Computed values

In4Sb3N [P-43m] was studied in HSE06 (remark: doubtful: it includes the strain energy of another functional's geometry), where its enthalpy of mixing ΔH_mix from the F4̄3m end members InSb and InN equals 229.9 meV/atom.